Simulation summary

CuRuO4 in Cmmm by r2SCAN meta-GGA → shear modulus 87 GPa, Young's modulus 229 GPa
VMoO5 in P4/n by r2SCAN+U+rVV10 → shear modulus 37 GPa, Young's modulus 83 GPa
CaCu3Mn2Ru2O12 in C2/m by r2SCAN meta-GGA → shear modulus 107 GPa, Young's modulus 276 GPa
Ru63Sn in Fmm2 by r2SCAN meta-GGA → shear modulus 199 GPa, Young's modulus 498 GPa
Th6Mn23-type Y6Fe23 in Fm-3m by r2SCAN meta-GGA → shear modulus 66 GPa, Young's modulus 167 GPa
BiSbO4 in P21/c by r2SCAN+rVV10 → shear modulus 52 GPa, Young's modulus 132 GPa
BaZn2(AsO4)2 in P21/c by r2SCAN meta-GGA → shear modulus 19 GPa, Young's modulus 51 GPa
NdTe in Fm-3m by DFT (PBEsol) → shear modulus 23 GPa, Young's modulus 63 GPa
LaPt6B2 in R-3m by r2SCAN meta-GGA → shear modulus 53 GPa, Young's modulus 145 GPa
Pr2Zn6Si3 in P-62m by r2SCAN meta-GGA → shear modulus 63 GPa, Young's modulus 153 GPa
Cu2In2SeS3 in C2 by r2SCAN meta-GGA → shear modulus 26 GPa, Young's modulus 70 GPa
YNi4Si in Cmmm by r2SCAN meta-GGA → shear modulus 79 GPa, Young's modulus 206 GPa
MgPt5Sb in P4/mmm by r2SCAN meta-GGA → shear modulus 74 GPa, Young's modulus 196 GPa
monoclinic Tm2(CN2)3 by r2SCAN meta-GGA → shear modulus 52 GPa, Young's modulus 136 GPa
La3Ir2Ga3 in Cmcm by r2SCAN meta-GGA → shear modulus 17 GPa, Young's modulus 48 GPa
Na2CrO4 in Cmcm by r2SCAN+U → shear modulus 22 GPa, Young's modulus 57 GPa